Computed values

NaAlSi in P4/nmm
functional: BLYP
DOS near EF (about ±0.4 eV): 0.148 states/eV per atom